First-principles data

dissociation of adsorbed C2H4 into 2 adsorbed CH2 on the Al-terminated Al3Ti(110) surface | harmonic transition-state theory on optB88-vdW//rev-vdW-DF2 (remark: the same calculation in rev-vdW-DF2 missed its lab check on barriers) | log10 of the forward rate coefficient in s⁻¹ at 200 °C 0.9 | log10 of the forward rate coefficient in s⁻¹ at 300 °C 3.1 | log10 of the forward rate coefficient in s⁻¹ at 400 °C 4.8 | log10 of the site-normalized backward rate constant in s⁻¹ at unit coverages, 300 °C -0.9 | log₁₀ of the surface reaction probability per collision from the gas phase at 300 °C -9.5
step in which adsorbed H2O and adsorbed Cl react to give adsorbed HCl and adsorbed OH on W(110) | harmonic transition-state theory on r²SCAN+rVV10//rev-vdW-DF2 (remark: the same calculation in rev-vdW-DF2 missed its lab check on barriers) | base-10 logarithm of the per-site forward rate constant in s⁻¹ at 200 °C and unit coverages -3.0 | base-10 logarithm of the per-site forward rate constant in s⁻¹ at 300 °C and unit coverages -0.1 | base-10 logarithm of the per-site forward rate constant in s⁻¹ at 400 °C and unit coverages 2.0 | log10 of the site-normalized backward rate constant in s⁻¹ at unit coverages, 300 °C 8.4
reaction Al(C2H5)(EtCp)* → Al(EtCp)* + C2H5* on Al/Ni-terminated NiAl(110) | harmonic transition-state theory on r²SCAN+rVV10//rev-vdW-DF2 (remark: the same calculation in rev-vdW-DF2 missed its lab check on barriers) | log10 of the forward rate coefficient in s⁻¹ at 200 °C 10.0 | log10 of the forward rate coefficient in s⁻¹ at 300 °C 10.4 | log10 of the forward rate coefficient in s⁻¹ at 400 °C 10.6 | log10 of the site-normalized backward rate constant in s⁻¹ at unit coverages, 300 °C 8.9
reaction MoH2Cp2* → MoHCp2* + H* on Mo(111) | harmonic transition-state theory on RPBE//rev-vdW-DF2 (remark: it probably has a faster way to split) | log10 of the forward rate coefficient in s⁻¹ at 200 °C 11.9 | log10 of the forward rate coefficient in s⁻¹ at 300 °C 12.1 | log10 of the forward rate coefficient in s⁻¹ at 400 °C 12.3 | log10 of the site-normalized backward rate constant in s⁻¹ at unit coverages, 300 °C -2.6 | log₁₀ of the surface reaction probability per collision from the gas phase at 300 °C 0.0
*Mo(NH2)F5 → *MoF5 + *NH2 on β-Mo2N(001) (Mo/N-terminated) | harmonic transition-state theory on r²SCAN+rVV10//rev-vdW-DF2 (remark: the same calculation in rev-vdW-DF2 missed its lab check on barriers; may include the slab's own magnetism) | log10 of the forward rate coefficient in s⁻¹ at 200 °C 7.2 | log10 of the forward rate coefficient in s⁻¹ at 300 °C 8.0 | log10 of the forward rate coefficient in s⁻¹ at 400 °C 8.6 | log10 of the site-normalized backward rate constant in s⁻¹ at unit coverages, 300 °C -7.1
the reaction Rh(acac)(CO)2* → Rh(CH3C(O)CHC(CH2)O)(CO)2* + H* on Rh(111) precovered with 10.2 H per nm², 1.57 nm² cell, acac: acetylacetonate | harmonic transition-state theory on rev-vdW-DF2 (remark: this method missed its lab check on clean surfaces' barriers; may be too fast, as any rise to the separated fragments isn't counted) | log10 of the forward rate coefficient in s⁻¹ at 200 °C 9.3 | log10 of the forward rate coefficient in s⁻¹ at 300 °C 9.8 | log10 of the forward rate coefficient in s⁻¹ at 400 °C 10.2 | log10 of the reactive sticking coefficient at 300 °C, neglecting site blocking by the layer 0.0
TiI2* → TiI* + I* on the Si-terminated C54-TiSi2(111) surface | harmonic transition-state theory on rev-vdW-DF2 (remark: this method missed its lab check on barriers) | log10 of the forward rate coefficient in s⁻¹ at 200 °C 9.6 | log10 of the forward rate coefficient in s⁻¹ at 300 °C 10.1 | log10 of the forward rate coefficient in s⁻¹ at 400 °C 10.4 | log10 of the site-normalized backward rate constant in s⁻¹ at unit coverages, 300 °C 11.5
dissociation of adsorbed C2H6 into 2 adsorbed CH3 on Si-terminated HfSi(210) (b < c < a setting) | harmonic transition-state theory on rev-vdW-DF2 (remark: this method missed its lab check on barriers) | log10 of the forward rate coefficient in s⁻¹ at 200 °C -13.8 | log10 of the forward rate coefficient in s⁻¹ at 300 °C -9.3 | log10 of the forward rate coefficient in s⁻¹ at 400 °C -6.1 | log10 of the site-normalized backward rate constant in s⁻¹ at unit coverages, 300 °C -2.8 | log₁₀ of the surface reaction probability per collision from the gas phase at 300 °C -20.8
Pt(CH2CHCH2)* + H* → Pt* + CH3CHCH2* on the Si-terminated PtSi(011) surface (lattice parameters b < a < c) | harmonic transition-state theory on optB88-vdW//rev-vdW-DF2 (remark: the same calculation in rev-vdW-DF2 missed its lab check on barriers; the saddle is mainly another motion than the bond's breaking) | base-10 logarithm of the per-site forward rate constant in s⁻¹ at 200 °C and unit coverages -3.1 | base-10 logarithm of the per-site forward rate constant in s⁻¹ at 300 °C and unit coverages -0.2 | base-10 logarithm of the per-site forward rate constant in s⁻¹ at 400 °C and unit coverages 1.8 | log10 of the site-normalized backward rate constant in s⁻¹ at unit coverages, 300 °C 3.7
the reaction CNH* → CN* + H* on Si-terminated hexagonal MoSi2(10-11) | harmonic transition-state theory on r²SCAN+rVV10//rev-vdW-DF2 (remark: the same calculation in rev-vdW-DF2 missed its lab check on barriers) | log10 of the forward rate coefficient in s⁻¹ at 200 °C 1.3 | log10 of the forward rate coefficient in s⁻¹ at 300 °C 3.4 | log10 of the forward rate coefficient in s⁻¹ at 400 °C 4.9
the reaction Al(C2H5)3* → Al(C2H5)2* + C2H5* on Al/Sc-terminated Al3Sc(111) precovered with 16.4 Al per nm², 1.16 nm² cell | harmonic transition-state theory on r²SCAN+rVV10//rev-vdW-DF2 (remark: the same calculation in rev-vdW-DF2 missed its lab check on clean surfaces' barriers; the surface itself rearranges; an adsorbed state may be short-lived; may be too fast, as any rise to the separated fragments isn't counted) | log10 of the forward rate coefficient in s⁻¹ at 200 °C 11.1 | log10 of the forward rate coefficient in s⁻¹ at 300 °C 11.4 | log10 of the forward rate coefficient in s⁻¹ at 400 °C 11.6
elementary step NH3* + F* → NH2* + HF* on N/Ti-terminated TiN(100) | harmonic transition-state theory on rev-vdW-DF2 (remark: this method missed its lab check on barriers; freeing the products takes more than this barrier; a lower minimum lies just before the saddle; a reactant or product has no intact minimum) | base-10 logarithm of the per-site forward rate constant in s⁻¹ at 200 °C and unit coverages -4.9 | base-10 logarithm of the per-site forward rate constant in s⁻¹ at 300 °C and unit coverages -1.7 | base-10 logarithm of the per-site forward rate constant in s⁻¹ at 400 °C and unit coverages 0.6
SiH3Cl* → SiH2Cl* + H* on the Si-terminated CoSi2(111) surface | harmonic transition-state theory on r²SCAN+rVV10//rev-vdW-DF2 (remark: the same calculation in rev-vdW-DF2 missed its lab check on barriers; DFT didn't follow the whole path) | log10 of the forward rate coefficient in s⁻¹ at 200 °C 10.4 | log10 of the forward rate coefficient in s⁻¹ at 300 °C 10.8 | log10 of the forward rate coefficient in s⁻¹ at 400 °C 11.1 | log10 of the site-normalized backward rate constant in s⁻¹ at unit coverages, 300 °C 0.4 | log₁₀ of the surface reaction probability per collision from the gas phase at 300 °C -1.9
the reaction HI* + O* → OH* + I* on Si-terminated tetragonal WSi2(112) | harmonic transition-state theory on RPBE//rev-vdW-DF2 (remark: the surface itself rearranges) | base-10 logarithm of the per-site forward rate constant in s⁻¹ at 200 °C and unit coverages 11.1 | base-10 logarithm of the per-site forward rate constant in s⁻¹ at 300 °C and unit coverages 11.2 | base-10 logarithm of the per-site forward rate constant in s⁻¹ at 400 °C and unit coverages 11.3 | log10 of the site-normalized backward rate constant in s⁻¹ at unit coverages, 300 °C -4.7
reaction Al(iPr-amd)I2* → Al(iPr-amd)I* + I* on Al/Co-terminated CoAl(110), iPr-amd: N,N'-diisopropylacetamidinate | harmonic transition-state theory on RPBE//rev-vdW-DF2 (remark: an adsorbate has partly split; the program warned about an electronic state) | log10 of the forward rate coefficient in s⁻¹ at 200 °C 11.0 | log10 of the forward rate coefficient in s⁻¹ at 300 °C 11.3 | log10 of the forward rate coefficient in s⁻¹ at 400 °C 11.5
reaction Ru(Me-amd)* + H* → Ru* + HMe-amd* on Al-terminated RuAl(100), HMe-amd: N,N'-dimethylacetamidine, Me-amd: N,N'-dimethylacetamidinate | harmonic transition-state theory on rev-vdW-DF2 (remark: this method missed its lab check on barriers; the saddle is only one stage's, and another may be higher; a lower path, on which other bonds change too, may exist; DFT didn't follow the whole path) | base-10 logarithm of the per-site forward rate constant in s⁻¹ at 200 °C and unit coverages -0.7 | base-10 logarithm of the per-site forward rate constant in s⁻¹ at 300 °C and unit coverages 1.6 | base-10 logarithm of the per-site forward rate constant in s⁻¹ at 400 °C and unit coverages 3.2 | log10 of the site-normalized backward rate constant in s⁻¹ at unit coverages, 300 °C 2.9